At the r2SCAN ΔSCF on r2SCAN+rVV10 geometries level, an O atom (bonded to N of the surface; accepting an H bond from O) of reacted O3 (split into O2 (on Si) and H2NO (with NH2 from the slab, with no bond to the surface)) on amorphous Si2N2O terminated with 1.7 NH2, 3.4 OH and 3.4 NH per nm² (at a coverage of 0.85/nm²) (remark: its lab check passed, but had no case like this; one small patch, and a learned potential made the glass; the surface is metastable, as it has a lower form; other products may be lower; less sure, as electrons probably drifted into a level that the hole pulls down) shows an O 1s binding energy (referenced to the vacuum level of the adsorbate-free surface, calibrated to one measured line) of 538.46 eV, an O 1s binding energy shift relative to the substrate peak of 2.11 eV and a final-state contribution to the O 1s core-level shift relative to the substrate peak of -0.26 eV.
According to G0W0@ωB97X-D3(BJ)//ωB97X-D3(BJ), gaseous Ni(MeCp)F (name: fluoro(methylcyclopentadienyl)nickel) (remark: not checked against measurements) has an E_B of occupied level 19 (numbered from the HOMO, degenerate levels grouped) of 14.2 eV, an E_B of occupied level 20 (numbered from the HOMO, degenerate levels grouped) of 14.3 eV, an E_B of occupied level 21 (numbered from the HOMO, degenerate levels grouped) of 14.4 eV, an E_B of occupied level 22 (numbered from the HOMO, degenerate levels grouped) of 15.1 eV, an E_B of occupied level 23 (numbered from the HOMO, degenerate levels grouped) of 15.2 eV and an E_B of occupied level 24 (numbered from the HOMO, degenerate levels grouped) of 17.4 eV.
According to rev-vdW-DF2, SiCl4 adsorbed on Si-terminated PtSi(011) (axes b < a < c) precovered with 3.8 PF3 per nm² (1.58 nm² cell) (remark: this method missed its lab check on clean surfaces; the layer has a lower arrangement that the search missed) has an adsorption energy, with more negative values meaning stronger binding of -0.35 eV and a coverage-induced change in adsorption energy from the clean surface (positive if weaker) of 0.04 eV.
According to LDA, an NbOI2-type monolayer of TaOBr2 (relaxed from a polar start) (remark: the same calculation in r2SCAN+rVV10 missed its lab check; it has no polar well) has a metal polar displacement along the M–O chain axis of 0.000 angstrom.
According to r2SCAN+rVV10, anatase TiO2 with 1 Dy for Ti and 1 F for O in 16 formula units (lowest arrangement found, stress-free, space group Pm, the ideal anatase cell's axes a ≤ b) (remark: not checked against measurements; functionals give different space groups; includes local shifts around the defects) has a mean Ti polar displacement ⟨u_a⟩ of 0.000 angstrom, a polar displacement parallel to b averaged over titanium sites of 0.007 angstrom and a polar displacement parallel to c averaged over titanium sites of 0.021 angstrom.
At the PBEsol level, RhSi in P213, no. 198 (B20 structure, uniaxial tension along [111]) shows a σ_true (tension, ε = 15%) of 20.2 GPa, a σ_true (tension, ε = 17.5%) of 20.4 GPa, a σ_true (tension, ε = 20%) of 20.5 GPa, a σ_true (tension, ε = 22.5%) of 20.7 GPa, a σ_true (tension, ε = 25%) of 20.8 GPa and a σ_true (tension, ε = 27.5%) of 20.6 GPa.
According to binary-encounter-Bethe (BEB) theory on G0W0 levels//ωB97X-D3(BJ), gaseous SiCl2(NEt2) (name: dichloro(diethylamido)silicon) (remark: not checked against measurements) has an E(σ_max) for electron-impact ionization of 70 eV.
According to r²SCAN, intergranular diffusion of Cl along the Σ5 (310)[001] symmetrical tilt boundary in fcc Cu (remark: this method missed its lab check) has a segregation energy referenced to the solute's lowest-energy site in bulk Cu (negative values favor segregation) of -1.31 eV.
At the r²SCAN level, an In atom (bonded to 5 O; to 6 O without the defect; 3.38 Å from the defect) at interstitial H (charge -1; as a hydroxyl; nearest metals Ga at 2.5 Å, In at 2.7 Å, Ga at 3.1 Å, In at 3.2 Å and Ga at 3.2 Å) in amorphous In-Ga oxide (In:Ga = 1:2) (remark: such values missed their lab check, which had only other elements; a learned potential made the glass; the structure isn't a minimum in HSE06; metals trap two of the electrons, and in HSE06 such forms are almost never as stable as charge +1; includes a lasting rearrangement of the glass) shows a quadrupole coupling constant C_Q of ¹¹⁵In of 375 MHz and an asymmetry parameter of the nuclear quadrupole interaction of 0.75.
At the G0W0@ωB97X-D3(BJ)//ωB97X-D3(BJ) level, gaseous GaMe3(CO) (name: carbonyltrimethylgallium) (remark: not checked against measurements) shows an E_B of occupied level 2 (numbered from the HOMO, degenerate levels grouped) of 12.7 eV, an E_B of occupied level 3 (numbered from the HOMO, degenerate levels grouped) of 13.4 eV, an E_B of occupied level 4 (numbered from the HOMO, degenerate levels grouped) of 13.7 eV, an E_B of occupied level 5 (numbered from the HOMO, degenerate levels grouped) of 15.7 eV, an E_B of occupied level 6 (numbered from the HOMO, degenerate levels grouped) of 17.6 eV and an E_B of occupied level 7 (numbered from the HOMO, degenerate levels grouped) of 20.5 eV.
According to HSE06 on r2SCAN geometries, an O atom (bonded to 4 In; 3.47 Å from the defect) at an O vacancy holding one H (charge +1; as H on metal; the missing O was bonded to 2 In and 1 Zn; nearest metals Zn at 1.9 Å, In at 2.2 Å, In at 2.5 Å, Zn at 3.2 Å and In at 3.2 Å) in In-Zn-O in the amorphous phase (In:Zn at. ratio 5:1) (remark: such values missed their lab check; a learned potential made the glass) has a ¹⁷O quadrupole coupling constant (C_Q) of 3.75 MHz.
According to r²SCAN, an interstitial Ni atom in organosilicate glass (SiCOH) with 25% CH2 bridges (total charge +1, sample mean over the set of cells) (remark: the glass is a bond-switching model) has a Bader net charge q_B of Ni at the top of the migration barrier of 0.76 e, a total magnetisation at the diffusion saddle point of 1 μ_B, a distance between Ni and the closest neighboring atom in the activated state of migration of 1.76 angstrom and an E_strain of the glass (transition state of migration) of 0.70 eV.
According to PBEsol on r2SCAN geometries, vacancy-mediated migration of calcium in AlSc in Pm-3m, no. 221 (starting from an Ca_Al–V_Al pair, whose minimum-energy arrangement puts Ca on the Sc sublattice) (remark: the same calculation in r2SCAN missed its lab check; the whole cell distorts, so it may depend on the cell's size; an upper bound) has an activation energy of diffusion at a fixed vacancy concentration of 2.60 eV.
According to harmonic transition-state theory on RPBE//rev-vdW-DF2, CH3CH2I* dissociation to CH2CH2I* + H* on CO/Mo(110) with 10.7 CO species/nm² (cell cross-section 1.12 nm^2) (remark: the barrier may be too high, as the path starts above the reactants' lowest state; further bonds break past the saddle) has a 300 °C reverse rate constant per site at unit coverages, log10(k/s⁻¹) of 13.1 and a log10 of the reactive sticking coefficient at 300 °C, neglecting site blocking by the layer of -32.6.
At the rev-vdW-DF2 level, an ordered monolayer of the silanetriol C4H12O3Si (O-H* + R-Si(OH)3 → O-Si(OH)2R* + H2O, R = butyl) on Si(111), with one OH on each top Si atom (3.13 molecules per square nanometre, with 2 in the computational cell) (remark: not checked against measurements; the silanes aren't cross-linked) shows a ΔE_rxn per molecule (vs uncoated surface + gas, negative if favourable) of -1.24 eV and a ΔE_rxn per unit area (vs uncoated surface + gas, negative if exothermic) of -3.9 eV/nm².
At the r²SCAN level, vacancy-mediated migration of iridium in CoSi2 in Fm-3m, no. 225 (replacing cobalt, with a cobalt-site vacancy as its partner) shows a Bader atomic charge of iridium in the transition-state configuration of -2.44 e, a μ(Ir) at the transition state of 0 μ_B, a relaxation volume ΔV_rel at the transition state of 10.6 Å^3, a shortest Ir–Si separation in the transition-state geometry of 2.38 angstrom and a shortest Ir–Co separation in the transition-state geometry of 2.75 angstrom.
At the HSE06 level, a nearest-neighbor S_C–Be_Si pair in 4H-SiC (4H polytype, charge +1, spin 1/2, on the hexagonal site of Si and the quasi-cubic site of C, about C1 symmetry, nucleus: C with 4 Si at 1.88 to 1.89 Å, 2.98 Å from the atom with the most spin) shows an A(¹³C) principal value (smallest in magnitude) of 2.50 MHz, a middle principal component of the carbon-13 HFC tensor (ordered by magnitude) of 2.75 MHz, a principal ¹³C hyperfine coupling constant of largest magnitude of 19.4 MHz and a core-polarization correction to the ¹³C Fermi-contact hyperfine coupling of -6.14 MHz.
At the PBEsol on HSE06 geometries level, a nearest-neighbor H_i–La_Zr pair in m-ZrO2 (charge +1, spin 1/2, about C1 symmetry, nucleus: Zr with 7 O at 2.01 to 2.37 Å, 2.13 Å from the atom with the most spin) (remark: a lower, rearranged state exists) shows an e²qQ/h (⁹¹Zr) of -44.8 MHz and a net unpaired spin inside the atomic Voronoi polyhedron of -0.010 electrons.
According to r2SCAN-D4//rev-vdW-DF2, solid Re(C9H18N)O3 (C9H18N has SMILES CC1(C)CCCC(C)(C)[N-]1) (molecular crystal, space group Pnma, 4 formula units per primitive cell) (remark: the same calculation in rev-vdW-DF2 missed its lab check on differences between like compounds; melting and decomposition are ignored; this method overstates metal-organics' vapor pressures, on average over tenfold) has a common logarithm of the equilibrium vapor pressure in Pa at 25 °C of -1.5, a common logarithm of the equilibrium vapor pressure in Pa at 75 °C of 1.0, a common logarithm of the equilibrium vapor pressure in Pa at 125 °C of 2.9, a common logarithm of the equilibrium vapor pressure in Pa at 175 °C of 4.3 and a sublimation temperature T_sub at a vapour pressure of 1 mmHg of 377 K.
According to ωB97M-V/SMD//B3LYP-D4 with no outer waters, [Sn(H3SiO4)(OH)4(H2O)]⁻ dissolved in water (octahedral, singlet, ligand bound by 1 O, protonated at O ×3; ligand, in any protonation state: silicate) has a Wiberg index of the tin–oxygen bond to the ligand of 0.48, a lowest Sn–hydroxide bond order (Wiberg) of 0.52, a maximum Sn–OH Wiberg bond index of 0.58 and a WBI(Sn–OH₂) of 0.24.
According to HSE06, an Al vacancy near the heterointerface of Al0.25Ga0.75N grown pseudomorphically on GaN(0001) (4.2 Å deep on the Al0.25Ga0.75N side of interface 1 with Ga-polar (0001) GaN, 4 N neighbours) (remark: one site in one model; this method missed its lab check; includes rebonding) has a Franck–Condon (vertical) charge transition level, -2 → -3, above the GaN valence band edge of 2.91 eV, a lattice relaxation energy following the vertical -2 → -3 transition of 0.79 eV, a Franck–Condon (vertical) charge transition level, -3 → -2, above the GaN valence band edge of 1.54 eV, a lattice relaxation energy following the vertical -3 → -2 transition of 0.59 eV and a configuration-coordinate difference ΔQ between the -2 and -3 charge states of 2.9 amu^½ Å.
According to harmonic transition-state theory on r2SCAN+rVV10//rev-vdW-DF2, the reaction CH2N(CH2)CH2CH2N* → CH2CH2N(CH2)CH2* + N* on Al-terminated Ni2Al3(10-11) (remark: the same calculation in rev-vdW-DF2 missed its lab check on barriers) has a log10 k_fwd (s⁻¹) at 200 °C of 1.1, a log10 k_fwd (s⁻¹) at 300 °C of 3.3, a log10 k_fwd (s⁻¹) at 400 °C of 4.9 and a 300 °C reverse rate constant per site at unit coverages, log10(k/s⁻¹) of -4.7.
According to RPBE, MoP in P-6m2, no. 187 (WC structure, sheared on the (0001) plane in the [2-1-10] direction, all other stresses zero) has a Cauchy shear stress at 1.4% shear strain of 2.25 GPa, a Cauchy shear stress at 3.5% shear strain of 5.56 GPa, a Cauchy shear stress at 7% shear strain of 10.8 GPa, a Cauchy shear stress at 10.5% shear strain of 15.4 GPa, a Cauchy shear stress at 14% shear strain of 19.1 GPa and a Cauchy shear stress at 17.5% shear strain of 22.0 GPa.
At the r2SCAN ΔSCF on r2SCAN+rVV10 geometries level, a C atom (bonded to 3 H and Si; one of 3 alike) of intact adsorbed SiMe3(NMe2) on clean (111) surface of palladium (at a coverage of 0.95/nm²) (remark: its lab check passed, but had no case like this) shows a C 1s core-level binding energy relative to E_F (calibrated against one experimental peak) of 283.69 eV.